{"compound": "Mg2SnSiN4", "space_group": "C2, no. 5", "method": "DFT-PBE", "remark": "doubtful", "hole effective mass mh* harmonically averaged over directions [mₑ]": 4.250}
{"compound": "HfZrCl8", "space_group": "P2, no. 3", "system": "(001) in-plane biaxial strain of +3%, no out-of-plane cell relaxation", "method": "PET-OMAD-S+D3(BJ) (machine-learned potential)", "E_strained − E_unstrained [meV/atom]": 4.991, "mean in-plane stress σ∥ (positive = tensile) [GPa]": 0.921}
{"compound": "ZrNiGe", "space_group": "Pnma", "method": "DFT-PBE", "mean atomic volume [Å³ per atom]": 16}
{"compound": "Cs3Mn2VO8", "space_group": "P-3m1", "method": "PBE+U", "magnetic moment [Bohr magnetons per atom]": 0.4}